DFT results

Calculations on a neutral Sc vacancy in CrB-type ScSi [Cmcm] (Sc-rich) with DFT-r2SCAN yield a formation energy without structural relaxation of 3.47 eV and a change in net magnetisation of 0.0 μB.
With DFT-r2SCAN, we obtain for monoclinic BaIrO₃ [#12] a calculated band gap including spin-orbit coupling of 0.00 eV. When BaIrO3 (9R, C2/m) is measured, the optical gap is 0.15 eV (single crystal, approximate, gap opening below the 180 K magnetic transition).